{"compound": "SrPmAlO4", "space_group": "I4mm", "method": "DFT (r2SCAN)", "density [g/cm³]": 6.29, "energy above competing phases [meV/atom]": -17}
{"compound": "Cu1 F4 Na1", "space_group": "P4/mbm, No. 127", "method": "DFT (r2SCAN)", "density [g/cm³]": 3.69, "cohesive energy [eV/atom]": 3.53}